DFT results

[r²SCAN+U+rVV10] monoclinic KBaMnCl₅ in C2/c: electrons per atom (filled shells, K 3p) = 6.0, band centre from the valence band top (filled shells, K 3p) = -11.69 eV, electrons per atom (filled shells, Ba 5p) = 6.0, band centre from the valence band top (filled shells, Ba 5p) = -10.73 eV, electrons per atom (filled shells, Mn 3d) = 5.2, band centre from the valence band top (filled shells, Mn 3d) = -2.25 eV
[r2SCAN meta-GGA] trigonal SrTaSbO₆ in P-31c: electrons per atom (filled shells, Ta 5d) = 2.3, band centre from the valence band top (filled shells, Ta 5d) = -3.10 eV, electrons per atom (filled shells, Sb 5s) = 0.7, band centre from the valence band top (filled shells, Sb 5s) = -7.09 eV, electrons per atom (filled shells, Sb 5p) = 1.0, band centre from the valence band top (filled shells, Sb 5p) = -4.06 eV
[r2SCAN meta-GGA] hexagonal Ti₂NiSb₂ in P6₃/mmc: electrons per atom (filled shells, Sb 5p) = 3.8, band centre from the Fermi level (filled shells, Sb 5p) = -4.06 eV
[r2SCAN meta-GGA] hexagonal trimanganese carbide (Mn₃C) in P6₃22: electrons per atom (filled shells, Mn 3d) = 5.6, band centre from the Fermi level (filled shells, Mn 3d) = -2.97 eV, electrons per atom (filled shells, C 2p) = 3.7, band centre from the Fermi level (filled shells, C 2p) = -4.74 eV
[r2SCAN meta-GGA] monoclinic Sc₄Hf₂Sn₃N₃ in C2/c: electrons per atom (filled shells, Sn 5p) = 2.9, band centre from the Fermi level (filled shells, Sn 5p) = -3.25 eV, electrons per atom (filled shells, N 2p) = 4.1, band centre from the Fermi level (filled shells, N 2p) = -5.01 eV
[r²SCAN+U] orthorhombic SrCuVO₄(OH) in P2₁2₁2₁: electrons per atom (filled shells, Cu 3d) = 9.2, band centre from the valence band top (filled shells, Cu 3d) = -3.11 eV, electrons per atom (filled shells, V 3d) = 2.9, band centre from the valence band top (filled shells, V 3d) = -3.25 eV, electrons per atom (filled shells, O 2p) = 5.0, band centre from the valence band top (filled shells, O 2p) = -2.46 eV
[r2SCAN meta-GGA] Sc5CCl8 in C2/m: electrons per atom (filled shells, Sc 3d) = 1.7, band centre from the Fermi level (filled shells, Sc 3d) = -3.43 eV, electrons per atom (filled shells, C 2p) = 3.5, band centre from the Fermi level (filled shells, C 2p) = -2.96 eV, electrons per atom (filled shells, Cl 3p) = 5.4, band centre from the Fermi level (filled shells, Cl 3p) = -5.87 eV
[r2SCAN meta-GGA] rhombohedral ordered In₀.₇₅Al₀.₂₅ in R-3m: electrons per atom (filled shells, In 5s) = 1.3, band centre from the Fermi level (filled shells, In 5s) = -4.56 eV, electrons per atom (filled shells, In 5p) = 1.7, band centre from the Fermi level (filled shells, In 5p) = -3.85 eV, electrons per atom (filled shells, Al 3p) = 1.8, band centre from the Fermi level (filled shells, Al 3p) = -3.83 eV
[r2SCAN meta-GGA] rhombohedral Na₂Au₃TlAs₂ in R-3m: electrons per atom (filled shells, As 4s) = 1.7, band centre from the Fermi level (filled shells, As 4s) = -10.55 eV, electrons per atom (filled shells, As 4p) = 4.0, band centre from the Fermi level (filled shells, As 4p) = -2.50 eV
[r²SCAN+rVV10] cubic bismuth arsenide (BiAs) in Fm-3m: electrons per atom (filled shells, Bi 6s) = 1.9, band centre from the Fermi level (filled shells, Bi 6s) = -10.94 eV, electrons per atom (filled shells, Bi 6p) = 2.6, band centre from the Fermi level (filled shells, Bi 6p) = -3.77 eV, electrons per atom (filled shells, As 4s) = 1.8, band centre from the Fermi level (filled shells, As 4s) = -10.60 eV
[r2SCAN meta-GGA] Pd12PtZn3 in P4/mmm: electrons per atom (filled shells, Pd 4d) = 9.4, band centre from the Fermi level (filled shells, Pd 4d) = -2.61 eV, electrons per atom (filled shells, Pt 5d) = 9.0, band centre from the Fermi level (filled shells, Pt 5d) = -2.75 eV, electrons per atom (filled shells, Zn 3d) = 10, band centre from the Fermi level (filled shells, Zn 3d) = -6.95 eV
[r2SCAN meta-GGA] rhombohedral HgZn₃(CO₃)₄ in R32: electrons per atom (filled shells, Hg 5d) = 9.9, band centre from the valence band top (filled shells, Hg 5d) = -4.99 eV, electrons per atom (filled shells, Zn 3d) = 10, band centre from the valence band top (filled shells, Zn 3d) = -4.28 eV, electrons per atom (filled shells, C 2p) = 1.4, band centre from the valence band top (filled shells, C 2p) = -6.55 eV
[r2SCAN meta-GGA] LiPdGa in P-3m1: electrons per atom (filled shells, Pd 4d) = 9.4, band centre from the Fermi level (filled shells, Pd 4d) = -3.45 eV, electrons per atom (filled shells, Ga 4s) = 1.2, band centre from the Fermi level (filled shells, Ga 4s) = -6.76 eV, electrons per atom (filled shells, Ga 4p) = 2.3, band centre from the Fermi level (filled shells, Ga 4p) = -3.05 eV
[r²SCAN+U] CdFe2PaO6 in P1: electrons per atom (filled shells, Pa 5f) = 1.5, band centre from the valence band top (filled shells, Pa 5f) = -3.29 eV, electrons per atom (filled shells, O 2p) = 5.0, band centre from the valence band top (filled shells, O 2p) = -3.75 eV
[r2SCAN meta-GGA] Y4Zn3Sn in R-3m: electrons per atom (filled shells, Y 4d) = 2.4, band centre from the Fermi level (filled shells, Y 4d) = -1.81 eV, electrons per atom (filled shells, Zn 3d) = 9.9, band centre from the Fermi level (filled shells, Zn 3d) = -7.22 eV, electrons per atom (filled shells, Sn 5s) = 1.4, band centre from the Fermi level (filled shells, Sn 5s) = -7.80 eV
[r2SCAN meta-GGA] hexagonal LaY₂Ga₆ in P6/mmm: electrons per atom (filled shells, Ga 4s) = 1.0, band centre from the Fermi level (filled shells, Ga 4s) = -7.07 eV, electrons per atom (filled shells, Ga 4p) = 2.3, band centre from the Fermi level (filled shells, Ga 4p) = -2.73 eV
[r2SCAN meta-GGA] monoclinic Ni₈SbAs₂ in C2/m: electrons per atom (filled shells, Ni 3d) = 8.9, band centre from the Fermi level (filled shells, Ni 3d) = -1.93 eV, electrons per atom (filled shells, Sb 5s) = 1.6, band centre from the Fermi level (filled shells, Sb 5s) = -11.06 eV, electrons per atom (filled shells, Sb 5p) = 3.6, band centre from the Fermi level (filled shells, Sb 5p) = -5.09 eV
[r2SCAN meta-GGA] orthorhombic zinc tellurite (ZnTeO₃) in Pbca: electrons per atom (filled shells, Zn 3d) = 9.9, band centre from the valence band top (filled shells, Zn 3d) = -4.25 eV, electrons per atom (filled shells, Te 5s) = 1.3, band centre from the valence band top (filled shells, Te 5s) = -7.88 eV, electrons per atom (filled shells, Te 5p) = 1.9, band centre from the valence band top (filled shells, Te 5p) = -4.00 eV
[r²SCAN+rVV10] monoclinic GaNb₂Te₄ in C2/m: electrons per atom (filled shells, Ga 4s) = 1.7, band centre from the Fermi level (filled shells, Ga 4s) = -4.52 eV, electrons per atom (filled shells, Ga 4p) = 1.4, electrons per atom (filled shells, Nb 4d) = 4.3, band centre from the Fermi level (filled shells, Nb 4d) = -2.11 eV, electrons per atom (filled shells, Te 5s) = 1.7
[r2SCAN meta-GGA] orthorhombic La₃Ni₃Ga in Cmcm: electrons per atom (filled shells, La 5d) = 2.3, band centre from the Fermi level (filled shells, La 5d) = -1.93 eV, electrons per atom (filled shells, La 4f) = 0.2, band centre from the Fermi level (filled shells, La 4f) = -1.53 eV, electrons per atom (filled shells, Ni 3d) = 8.8, band centre from the Fermi level (filled shells, Ni 3d) = -1.83 eV
[r2SCAN meta-GGA] CuIr5S8 in F-43m: electrons per atom (filled shells, Cu 3d) = 9.7, band centre from the Fermi level (filled shells, Cu 3d) = -2.55 eV, electrons per atom (filled shells, Ir 5d) = 7.6, band centre from the Fermi level (filled shells, Ir 5d) = -3.21 eV, electrons per atom (filled shells, S 3p) = 4.4, band centre from the Fermi level (filled shells, S 3p) = -4.97 eV
[r2SCAN meta-GGA] tetragonal BaPdSn₆ in P4/mmm: electrons per atom (filled shells, Sn 5p) = 2.6, band centre from the Fermi level (filled shells, Sn 5p) = -3.18 eV
[r2SCAN meta-GGA] hexagonal Er(ClO₄)₃ in P6₃/m: electrons per atom (filled shells, Er 5d) = 1.2, band centre from the valence band top (filled shells, Er 5d) = -5.54 eV, electrons per atom (filled shells, Cl 3p) = 1.4, band centre from the valence band top (filled shells, Cl 3p) = -7.47 eV, electrons per atom (filled shells, O 2p) = 4.7, band centre from the valence band top (filled shells, O 2p) = -2.85 eV
[r2SCAN meta-GGA] tetragonal dysprosium vanadate (DyVO₄) in I4₁/amd: electrons per atom (filled shells, Dy 5d) = 1.1, band centre from the valence band top (filled shells, Dy 5d) = -2.60 eV, electrons per atom (filled shells, V 3d) = 2.9, band centre from the valence band top (filled shells, V 3d) = -3.01 eV, electrons per atom (filled shells, O 2p) = 4.8, band centre from the valence band top (filled shells, O 2p) = -1.93 eV
[r2SCAN meta-GGA] YAuGa in P-6m2: electrons per atom (filled shells, Y 4d) = 2.1, band centre from the Fermi level (filled shells, Y 4d) = -2.68 eV, electrons per atom (filled shells, Au 5d) = 9.5, band centre from the Fermi level (filled shells, Au 5d) = -5.16 eV, electrons per atom (filled shells, Ga 4s) = 1.2, band centre from the Fermi level (filled shells, Ga 4s) = -6.66 eV
[r2SCAN meta-GGA] tetragonal La₂MgRh₄P₃ in P-4m2: electrons per atom (filled shells, P 3p) = 3.6, band centre from the Fermi level (filled shells, P 3p) = -4.51 eV
[r2SCAN meta-GGA] trigonal HfTa₂Cr₈Al in P3m1: electrons per atom (filled shells, Hf 5d) = 3.1, band centre from the Fermi level (filled shells, Hf 5d) = -2.11 eV, electrons per atom (filled shells, Ta 5d) = 3.9, band centre from the Fermi level (filled shells, Ta 5d) = -2.14 eV, electrons per atom (filled shells, Cr 3d) = 5.2, band centre from the Fermi level (filled shells, Cr 3d) = -1.86 eV
[r2SCAN meta-GGA] orthorhombic BaCuTe₂O₇ in Ama2: electrons per atom (filled shells, Te 5p) = 1.6, band centre from the valence band top (filled shells, Te 5p) = -5.42 eV, electrons per atom (filled shells, O 2p) = 5.1, band centre from the valence band top (filled shells, O 2p) = -3.14 eV
[r2SCAN meta-GGA] rhombohedral Ca₃Ni₂Al₇ in R-3m: electrons per atom (filled shells, Ni 3d) = 9.0, band centre from the Fermi level (filled shells, Ni 3d) = -1.96 eV, electrons per atom (filled shells, Al 3p) = 2.6, band centre from the Fermi level (filled shells, Al 3p) = -2.95 eV
[r²SCAN+rVV10] orthorhombic BaCuSnSb in Cmcm: electrons per atom (filled shells, Ba 5p) = 6.0, band centre from the Fermi level (filled shells, Ba 5p) = -13.71 eV, electrons per atom (filled shells, Cu 3d) = 9.8, band centre from the Fermi level (filled shells, Cu 3d) = -3.23 eV, electrons per atom (filled shells, Sn 5s) = 1.6, band centre from the Fermi level (filled shells, Sn 5s) = -7.15 eV
[r2SCAN meta-GGA] V6MoMn5 in Immm: electrons per atom (filled shells, V 3d) = 3.9, band centre from the Fermi level (filled shells, V 3d) = -1.92 eV, electrons per atom (filled shells, Mo 4d) = 5.6, band centre from the Fermi level (filled shells, Mo 4d) = -2.26 eV, electrons per atom (filled shells, Mn 3d) = 5.8, band centre from the Fermi level (filled shells, Mn 3d) = -2.43 eV
[r2SCAN meta-GGA] Fr2UTe3O12 in R-3m: electrons per atom (filled shells, Te 5p) = 1.2, band centre from the Fermi level (filled shells, Te 5p) = -7.72 eV, electrons per atom (filled shells, O 2p) = 4.8, band centre from the Fermi level (filled shells, O 2p) = -4.49 eV